Ca1 Cu1 (space group R-3m)
functional: PBEsol
ab-plane electron-phonon resistivity at 300 K: 7.814 μΩ-cm
phonon contribution to the c-axis resistivity at 300 K: 10.54 μΩ-cm
EPC constant λ: 0.188
electron mean free path at 300 K: 16.76 nm

Nb1 Pd2 Ta1 (space group P4/mmm)
functional: r2SCAN
ab-plane electron-phonon resistivity at 300 K: 17.38 μΩ-cm
phonon contribution to the c-axis resistivity at 300 K: 13.32 μΩ-cm
EPC constant λ: 0.548
electron mean free path at 300 K: 5.287 nm